Relaxed structures from a DFT study of H2 adsorbed on Ir(211) precovered with 1.8 CH2CHCH2 per nm²

They can include metastable forms and reference structures, such as a clean host or a free molecule. Learned potentials proposed many of the starting structures, and made any amorphous part.

A slab (C6H12Ir72), relaxed in rev-vdW-DF2 with the first 36 atoms held:
90
Lattice="10.5678 0 0 -2.1136 10.3543 0 0 0 25" pbc="T T F"
Ir 9.511 0.863 6
Ir 7.397 2.589 6
Ir 5.284 4.314 6
Ir 3.17 6.04 6
Ir 1.057 7.766 6
Ir -1.057 9.492 6
Ir 3.523 0 6.788
Ir 1.409 1.726 6.788
Ir -0.705 3.451 6.788
Ir 7.75 5.177 6.788
Ir 5.636 6.903 6.788
Ir 3.523 8.629 6.788
Ir 5.988 0.863 7.575
Ir 3.875 2.589 7.575
Ir 1.761 4.314 7.575
Ir -0.352 6.04 7.575
Ir 8.102 7.766 7.575
Ir 5.988 9.492 7.575
Ir 0 0 8.363
Ir 8.454 1.726 8.363
Ir 6.341 3.451 8.363
Ir 4.227 5.177 8.363
Ir 2.114 6.903 8.363
Ir 0 8.629 8.363
Ir 2.466 0.863 9.151
Ir 0.352 2.589 9.151
Ir 8.806 4.314 9.151
Ir 6.693 6.04 9.151
Ir 4.579 7.766 9.151
Ir 2.466 9.492 9.151
Ir 7.045 0 9.938
Ir 4.932 1.726 9.938
Ir 2.818 3.451 9.938
Ir 0.705 5.177 9.938
Ir -1.409 6.903 9.938
Ir 7.045 8.629 9.938
Ir 9.494 0.842 10.72
Ir 7.377 2.571 10.713
Ir 5.271 4.29 10.713
Ir 3.153 6.019 10.72
Ir 1.036 7.748 10.713
Ir -1.07 9.467 10.713
Ir 1.391 1.702 11.458
Ir 9.844 3.429 11.458
Ir 7.736 5.16 11.453
Ir 5.618 6.879 11.458
Ir 3.503 8.606 11.458
Ir 1.395 10.337 11.453
Ir 6.015 0.86 12.283
Ir 3.867 2.614 12.283
Ir 1.77 4.325 12.278
Ir -0.326 6.036 12.282
Ir 8.093 7.791 12.282
Ir 5.998 9.502 12.278
Ir 0.008 0.003 13.123
Ir 8.456 1.734 13.124
Ir 6.351 3.464 13.142
Ir 4.235 5.18 13.124
Ir 2.115 6.911 13.123
Ir 0.011 8.642 13.142
Ir 2.455 0.843 13.777
Ir 0.34 2.573 13.767
Ir 8.79 4.3 13.776
Ir 6.682 6.021 13.776
Ir 4.567 7.751 13.767
Ir 2.449 9.477 13.777
Ir 4.874 1.655 14.493
Ir 9.101 6.832 14.491
Ir 2.792 3.367 14.556
Ir 0.627 5.137 14.557
Ir 7.022 8.545 14.557
Ir 4.854 10.311 14.556
H 8.322 1.398 16.39
H 3.937 4.981 16.389
H 1.981 6.599 16.377
H 8.184 10.159 16.381
C 7.623 0.556 16.468
C 3.25 4.129 16.468
C 1.274 5.765 16.464
C 7.507 9.3 16.466
C 1.84 4.439 16.594
C 6.095 9.591 16.595
H 6.623 3.791 16.705
H 1.202 3.669 17.036
H 5.467 8.812 17.036
H 6.757 0.762 17.105
H 3.624 3.321 17.105
H 0.407 5.984 17.095
H 7.893 8.493 17.096
H 6.615 3.784 17.46

A slab (C6H12Ir72), relaxed in rev-vdW-DF2 with the first 36 atoms held:
90
Lattice="10.5678 0 0 -2.1136 10.3543 0 0 0 25" pbc="T T F"
Ir 9.511 0.863 6
Ir 7.397 2.589 6
Ir 5.284 4.314 6
Ir 3.17 6.04 6
Ir 1.057 7.766 6
Ir -1.057 9.492 6
Ir 3.523 0 6.788
Ir 1.409 1.726 6.788
Ir -0.705 3.451 6.788
Ir 7.75 5.177 6.788
Ir 5.636 6.903 6.788
Ir 3.523 8.629 6.788
Ir 5.988 0.863 7.575
Ir 3.875 2.589 7.575
Ir 1.761 4.314 7.575
Ir -0.352 6.04 7.575
Ir 8.102 7.766 7.575
Ir 5.988 9.492 7.575
Ir 0 0 8.363
Ir 8.454 1.726 8.363
Ir 6.341 3.451 8.363
Ir 4.227 5.177 8.363
Ir 2.114 6.903 8.363
Ir 0 8.629 8.363
Ir 2.466 0.863 9.151
Ir 0.352 2.589 9.151
Ir 8.806 4.314 9.151
Ir 6.693 6.04 9.151
Ir 4.579 7.766 9.151
Ir 2.466 9.492 9.151
Ir 7.045 0 9.938
Ir 4.932 1.726 9.938
Ir 2.818 3.451 9.938
Ir 0.705 5.177 9.938
Ir -1.409 6.903 9.938
Ir 7.045 8.629 9.938
Ir 9.494 0.842 10.72
Ir 7.377 2.571 10.713
Ir 5.271 4.29 10.713
Ir 3.153 6.019 10.72
Ir 1.036 7.748 10.713
Ir -1.069 9.467 10.713
Ir 1.391 1.702 11.458
Ir 9.844 3.429 11.458
Ir 7.736 5.16 11.453
Ir 5.618 6.88 11.458
Ir 3.503 8.606 11.458
Ir 1.395 10.338 11.453
Ir 6.015 0.86 12.283
Ir 3.867 2.614 12.283
Ir 1.77 4.325 12.278
Ir -0.326 6.037 12.282
Ir 8.094 7.791 12.282
Ir 5.997 9.503 12.278
Ir 0.008 0.004 13.124
Ir 8.456 1.734 13.124
Ir 6.351 3.464 13.142
Ir 4.235 5.181 13.124
Ir 2.115 6.911 13.124
Ir 0.011 8.642 13.142
Ir 2.455 0.844 13.777
Ir 0.34 2.574 13.767
Ir 8.79 4.3 13.776
Ir 6.682 6.021 13.776
Ir 4.567 7.751 13.767
Ir 2.449 9.477 13.777
Ir 4.874 1.655 14.492
Ir 9.101 6.832 14.492
Ir 2.794 3.368 14.557
Ir 0.627 5.136 14.556
Ir 7.02 8.544 14.556
Ir 4.855 10.314 14.556
H 8.328 1.413 16.379
H 3.947 4.989 16.379
H 1.978 6.591 16.382
H 8.177 10.157 16.383
C 7.624 0.576 16.464
C 3.268 4.132 16.464
C 1.277 5.751 16.465
C 7.493 9.303 16.465
C 1.856 4.429 16.594
C 6.083 9.607 16.594
H 6.726 3.919 16.758
H 1.226 3.654 17.036
H 5.449 8.834 17.036
H 6.759 0.793 17.099
H 3.652 3.328 17.099
H 0.411 5.96 17.1
H 7.871 8.496 17.1
H 6.698 3.884 17.511

A slab (C6H12Ir72), relaxed in rev-vdW-DF2 with the first 36 atoms held:
90
Lattice="10.5678 0 0 -2.1136 10.3543 0 0 0 25" pbc="T T F"
Ir 9.511 0.863 6
Ir 7.397 2.589 6
Ir 5.284 4.314 6
Ir 3.17 6.04 6
Ir 1.057 7.766 6
Ir -1.057 9.492 6
Ir 3.523 0 6.788
Ir 1.409 1.726 6.788
Ir -0.705 3.451 6.788
Ir 7.75 5.177 6.788
Ir 5.636 6.903 6.788
Ir 3.523 8.629 6.788
Ir 5.988 0.863 7.575
Ir 3.875 2.589 7.575
Ir 1.761 4.314 7.575
Ir -0.352 6.04 7.575
Ir 8.102 7.766 7.575
Ir 5.988 9.492 7.575
Ir 0 0 8.363
Ir 8.454 1.726 8.363
Ir 6.341 3.451 8.363
Ir 4.227 5.177 8.363
Ir 2.114 6.903 8.363
Ir 0 8.629 8.363
Ir 2.466 0.863 9.151
Ir 0.352 2.589 9.151
Ir 8.806 4.314 9.151
Ir 6.693 6.04 9.151
Ir 4.579 7.766 9.151
Ir 2.466 9.492 9.151
Ir 7.045 0 9.938
Ir 4.932 1.726 9.938
Ir 2.818 3.451 9.938
Ir 0.705 5.177 9.938
Ir -1.409 6.903 9.938
Ir 7.045 8.629 9.938
Ir 9.494 0.842 10.72
Ir 7.376 2.571 10.713
Ir 5.271 4.29 10.713
Ir 3.154 6.019 10.72
Ir 1.036 7.748 10.713
Ir -1.07 9.468 10.713
Ir 1.391 1.702 11.458
Ir 9.844 3.429 11.458
Ir 7.736 5.16 11.453
Ir 5.618 6.879 11.458
Ir 3.503 8.606 11.458
Ir 1.395 10.337 11.453
Ir 6.015 0.86 12.282
Ir 3.867 2.614 12.282
Ir 1.77 4.325 12.278
Ir -0.326 6.037 12.283
Ir 8.094 7.791 12.283
Ir 5.998 9.503 12.278
Ir 0.008 0.003 13.123
Ir 8.456 1.734 13.123
Ir 6.351 3.465 13.142
Ir 4.235 5.181 13.124
Ir 2.115 6.912 13.123
Ir 0.011 8.642 13.142
Ir 2.455 0.844 13.776
Ir 0.34 2.574 13.767
Ir 8.79 4.3 13.777
Ir 6.682 6.021 13.777
Ir 4.567 7.751 13.767
Ir 2.449 9.477 13.776
Ir 4.874 1.655 14.492
Ir 9.101 6.832 14.492
Ir 2.793 3.367 14.556
Ir 0.628 5.137 14.556
Ir 7.021 8.546 14.556
Ir 4.854 10.314 14.556
H 8.319 1.418 16.379
H 3.949 4.981 16.382
H 1.988 6.592 16.377
H 8.174 10.17 16.376
C 7.618 0.579 16.464
C 3.266 4.127 16.465
C 1.283 5.755 16.463
C 7.494 9.313 16.462
C 1.855 4.431 16.594
C 6.083 9.611 16.593
H 0.363 9.055 16.792
H 1.221 3.659 17.037
H 5.452 8.837 17.037
H 6.752 0.789 17.099
H 3.643 3.32 17.101
H 0.419 5.973 17.098
H 7.879 8.51 17.099
H 0.326 9.013 17.544

A slab (C6H12Ir72), relaxed in rev-vdW-DF2 with the first 36 atoms held:
90
Lattice="10.5678 0 0 -2.1136 10.3543 0 0 0 25" pbc="T T F"
Ir 9.511 0.863 6
Ir 7.397 2.589 6
Ir 5.284 4.314 6
Ir 3.17 6.04 6
Ir 1.057 7.766 6
Ir -1.057 9.492 6
Ir 3.523 0 6.788
Ir 1.409 1.726 6.788
Ir -0.705 3.451 6.788
Ir 7.75 5.177 6.788
Ir 5.636 6.903 6.788
Ir 3.523 8.629 6.788
Ir 5.988 0.863 7.575
Ir 3.875 2.589 7.575
Ir 1.761 4.314 7.575
Ir -0.352 6.04 7.575
Ir 8.102 7.766 7.575
Ir 5.988 9.492 7.575
Ir 0 0 8.363
Ir 8.454 1.726 8.363
Ir 6.341 3.451 8.363
Ir 4.227 5.177 8.363
Ir 2.114 6.903 8.363
Ir 0 8.629 8.363
Ir 2.466 0.863 9.151
Ir 0.352 2.589 9.151
Ir 8.806 4.314 9.151
Ir 6.693 6.04 9.151
Ir 4.579 7.766 9.151
Ir 2.466 9.492 9.151
Ir 7.045 0 9.938
Ir 4.932 1.726 9.938
Ir 2.818 3.451 9.938
Ir 0.705 5.177 9.938
Ir -1.409 6.903 9.938
Ir 7.045 8.629 9.938
Ir 9.498 0.839 10.713
Ir 7.381 2.568 10.72
Ir 5.263 4.297 10.713
Ir 3.158 6.016 10.713
Ir 1.04 7.745 10.72
Ir -1.078 9.474 10.713
Ir 1.395 1.709 11.453
Ir 9.845 3.428 11.458
Ir 7.73 5.155 11.458
Ir 5.622 6.886 11.453
Ir 3.505 8.605 11.458
Ir 1.39 10.332 11.458
Ir 5.997 0.874 12.278
Ir 3.901 2.585 12.282
Ir 1.753 4.34 12.282
Ir -0.343 6.051 12.278
Ir 8.128 7.763 12.283
Ir 5.98 9.517 12.283
Ir 0.01 0.013 13.142
Ir 8.462 1.73 13.123
Ir 6.342 3.46 13.123
Ir 4.238 5.191 13.142
Ir 2.122 6.907 13.123
Ir 0.001 8.637 13.124
Ir 2.448 0.849 13.776
Ir 0.341 2.57 13.776
Ir 8.794 4.3 13.766
Ir 6.676 6.026 13.776
Ir 4.569 7.747 13.776
Ir 2.454 9.477 13.767
Ir 2.76 3.381 14.491
Ir 6.987 8.558 14.492
Ir 4.853 1.685 14.556
Ir 0.681 5.095 14.556
Ir 9.081 6.861 14.556
Ir 4.907 10.272 14.556
H 8.165 1.554 16.371
H 6.195 3.149 16.381
H 1.838 6.717 16.374
H -0.139 8.313 16.385
C 7.491 0.694 16.459
C 5.497 2.307 16.465
C 1.162 5.858 16.462
C -0.835 7.469 16.466
C 6.079 0.987 16.593
C -0.25 6.149 16.593
H 5.451 0.21 17.037
H -0.877 5.37 17.035
H 4.629 2.514 17.099
H 1.549 5.054 17.096
H 8.866 7.673 17.103
H 5.767 10.249 17.096
H -0.011 2.669 17.186
H -0.195 2.686 17.917

A slab (C6H12Ir72), relaxed in rev-vdW-DF2 with the first 36 atoms held:
90
Lattice="10.5678 0 0 -2.1136 10.3543 0 0 0 25" pbc="T T F"
Ir 9.511 0.863 6
Ir 7.397 2.589 6
Ir 5.284 4.314 6
Ir 3.17 6.04 6
Ir 1.057 7.766 6
Ir -1.057 9.492 6
Ir 3.523 0 6.788
Ir 1.409 1.726 6.788
Ir -0.705 3.451 6.788
Ir 7.75 5.177 6.788
Ir 5.636 6.903 6.788
Ir 3.523 8.629 6.788
Ir 5.988 0.863 7.575
Ir 3.875 2.589 7.575
Ir 1.761 4.314 7.575
Ir -0.352 6.04 7.575
Ir 8.102 7.766 7.575
Ir 5.988 9.492 7.575
Ir 0 0 8.363
Ir 8.454 1.726 8.363
Ir 6.341 3.451 8.363
Ir 4.227 5.177 8.363
Ir 2.114 6.903 8.363
Ir 0 8.629 8.363
Ir 2.466 0.863 9.151
Ir 0.352 2.589 9.151
Ir 8.806 4.314 9.151
Ir 6.693 6.04 9.151
Ir 4.579 7.766 9.151
Ir 2.466 9.492 9.151
Ir 7.045 0 9.938
Ir 4.932 1.726 9.938
Ir 2.818 3.451 9.938
Ir 0.705 5.177 9.938
Ir -1.409 6.903 9.938
Ir 7.045 8.629 9.938
Ir 9.498 0.839 10.713
Ir 7.38 2.568 10.72
Ir 5.263 4.297 10.713
Ir 3.157 6.016 10.713
Ir 1.04 7.745 10.72
Ir -1.078 9.474 10.713
Ir 1.395 1.709 11.453
Ir 9.845 3.428 11.458
Ir 7.73 5.155 11.458
Ir 5.622 6.886 11.453
Ir 3.505 8.605 11.458
Ir 1.39 10.332 11.458
Ir 5.997 0.874 12.278
Ir 3.901 2.585 12.282
Ir 1.753 4.34 12.282
Ir -0.343 6.051 12.278
Ir 8.128 7.763 12.283
Ir 5.98 9.517 12.283
Ir 0.01 0.013 13.142
Ir 8.462 1.729 13.124
Ir 6.342 3.46 13.123
Ir 4.238 5.19 13.142
Ir 2.121 6.906 13.123
Ir 0.002 8.637 13.124
Ir 2.449 0.848 13.776
Ir 0.341 2.569 13.776
Ir 8.794 4.299 13.767
Ir 6.676 6.025 13.777
Ir 4.568 7.746 13.777
Ir 2.453 9.476 13.767
Ir 2.76 3.38 14.491
Ir 6.987 8.558 14.492
Ir 4.854 1.685 14.556
Ir 0.68 5.093 14.556
Ir 9.081 6.861 14.556
Ir 4.906 10.27 14.556
H 8.166 1.531 16.387
H 6.205 3.143 16.381
H 1.836 6.707 16.383
H -0.137 8.306 16.39
C 7.482 0.677 16.467
C 5.5 2.306 16.465
C 1.157 5.849 16.466
C -0.836 7.465 16.469
C 6.072 0.982 16.594
C -0.254 6.144 16.594
H 0.261 0.321 16.711
H 5.437 0.209 17.035
H -0.884 5.366 17.034
H 4.633 2.521 17.097
H 1.541 5.043 17.098
H 8.865 7.671 17.104
H 5.746 10.225 17.103
H 0.258 0.317 17.465

A slab (C6H12Ir72), relaxed in rev-vdW-DF2 with the first 36 atoms held:
90
Lattice="10.5678 0 0 -2.1136 10.3543 0 0 0 25" pbc="T T F"
Ir 9.511 0.863 6
Ir 7.397 2.589 6
Ir 5.284 4.314 6
Ir 3.17 6.04 6
Ir 1.057 7.766 6
Ir -1.057 9.492 6
Ir 3.523 0 6.788
Ir 1.409 1.726 6.788
Ir -0.705 3.451 6.788
Ir 7.75 5.177 6.788
Ir 5.636 6.903 6.788
Ir 3.523 8.629 6.788
Ir 5.988 0.863 7.575
Ir 3.875 2.589 7.575
Ir 1.761 4.314 7.575
Ir -0.352 6.04 7.575
Ir 8.102 7.766 7.575
Ir 5.988 9.492 7.575
Ir 0 0 8.363
Ir 8.454 1.726 8.363
Ir 6.341 3.451 8.363
Ir 4.227 5.177 8.363
Ir 2.114 6.903 8.363
Ir 0 8.629 8.363
Ir 2.466 0.863 9.151
Ir 0.352 2.589 9.151
Ir 8.806 4.314 9.151
Ir 6.693 6.04 9.151
Ir 4.579 7.766 9.151
Ir 2.466 9.492 9.151
Ir 7.045 0 9.938
Ir 4.932 1.726 9.938
Ir 2.818 3.451 9.938
Ir 0.705 5.177 9.938
Ir -1.409 6.903 9.938
Ir 7.045 8.629 9.938
Ir 9.494 0.841 10.717
Ir 7.378 2.571 10.717
Ir 5.27 4.296 10.716
Ir 3.159 6.016 10.722
Ir 1.041 7.743 10.715
Ir -1.073 9.468 10.711
Ir 1.392 1.704 11.459
Ir 9.847 3.427 11.459
Ir 7.737 5.16 11.455
Ir 5.622 6.881 11.459
Ir 3.508 8.605 11.457
Ir 1.392 10.33 11.456
Ir 6.017 0.856 12.278
Ir 3.88 2.604 12.263
Ir 1.746 4.336 12.285
Ir -0.338 6.047 12.271
Ir 8.108 7.793 12.3
Ir 5.995 9.502 12.28
Ir 0.005 0.002 13.121
Ir 8.46 1.735 13.125
Ir 6.353 3.464 13.145
Ir 4.234 5.181 13.149
Ir 2.12 6.912 13.125
Ir 0.008 8.632 13.123
Ir 2.456 0.841 13.772
Ir 0.346 2.558 13.773
Ir 8.806 4.291 13.772
Ir 6.692 6.021 13.78
Ir 4.557 7.747 13.769
Ir 2.456 9.481 13.776
Ir 4.854 1.67 14.493
Ir 2.783 3.348 14.494
Ir 9.114 6.806 14.54
Ir 0.699 5.124 14.578
Ir 6.989 8.545 14.55
Ir 4.857 10.33 14.567
H 8.314 1.485 16.369
C 0.609 6.394 16.423
H 1.506 7.019 16.352
C 7.562 0.695 16.474
C -0.68 7.098 16.473
C 7.306 9.286 16.489
H 8.045 10.1 16.465
C 5.916 9.697 16.614
C 0.775 5.008 16.727
H -0.588 8.177 16.654
H 7.395 4.232 16.886
H 5.227 8.965 17.045
H 6.684 0.984 17.057
H -0.077 4.439 17.113
H 1.751 4.668 17.082
H 9.146 6.628 17.14
H 7.601 8.454 17.137
H 7.454 4.118 17.629
